Task: estimate the PBEsol result for the HfZrNb2Si2 (100) surface (space group I4mm, no. 107) (3.8 Å film).
Answer: D(E) averaged from about 0.2 eV below to about 0.2 eV above E_F 1.428 states/eV per atom

Q: What does HSE06 give for PtCuAl4 (space group C2/m)?
A: The D(E) averaged from about 0.4 eV below to about 0.4 eV above E_F is 0.289 states/eV per atom.

Q: What does HSE06 give for a neutral calcium monovacancy in CaMg2Cu4 (space group I4/mmm, no. 139) (28-atom cell, from the pure elements) (remark: doubtful: it includes the strain energy of another functional's geometry)?
A: The formation enthalpy is 2.4 eV.

Q: What does r2SCAN give for ordered Hf0.75Ti0.25Al2 (space group R3m, no. 160)?
A: The D(E) averaged from about 0.4 eV below to about 0.4 eV above E_F is 0.356 states/eV per atom.

Task: estimate the B3PW91 result for a neutral gallium monovacancy (site 3 of 4) in InGa4NAs4 (space group Cm, no. 8) (30-atom cell) (remark: doubtful: the moment doesn't fit the electron count, so bands are partly filled on this k-mesh).
Answer: net spin magnetisation per cell 1.5 μB and maximum spin magnetic moment on a single atom 0.089 μB

Q: What does HSE06 give for tin replacing gallium (13-fold site) in YRuCo2Ga4 (space group R-3m, no. 166) (1 in 16)?
A: The D(E) averaged from about 0.4 eV below to about 0.4 eV above E_F is 0.326 states/eV per atom.

Task: estimate the r2SCAN result for nitrogen replacing oxygen (next to 2 W) in IrWO5 (space group Amm2, no. 38) (10% N).
Answer: D(E) averaged from about 0.4 eV below to about 0.4 eV above E_F 0.193 states/eV per atom

Q: What does SG4 give for lithium replacing titanium in CaTi2O4 (space group Cmcm, no. 63) (1 in 12) (remark: doubtful: it includes the strain energy of another functional's geometry)?
A: The substitutional energy is 0.0 eV.

Q: What does PBEsol give for neutral interstitial silver in Ca2AgZn5 (space group P2_1/m, no. 11) (32-atom cell)?
A: The D(E) averaged from about 0.4 eV below to about 0.4 eV above E_F is 0.464 states/eV per atom.

Q: What does HSE06 give for phosphorus replacing nitrogen in antiperovskite Sm3InN (1 in 8)?
A: The net spin magnetisation per cell is 128.6 μB and the maximum spin magnetic moment on a single atom is 5.246 μB.

Task: estimate the optB88-vdW result for a neutral tungsten monovacancy (6-fold site) in Ta2W2S7Te (space group P1, no. 1) (24-atom cell, from the pure elements) (remark: doubtful: it includes the strain energy of another functional's geometry).
Answer: formation enthalpy 4.7 eV

Task: estimate the optPBE-vdW result for ZrAg2Si2 (space group Fmmm, no. 69).
Answer: volume per atom 18 Å³/atom